First-principles data

## La4In2O (#139)
PBEsol results
enthalpy of formation: -1.09 eV per atom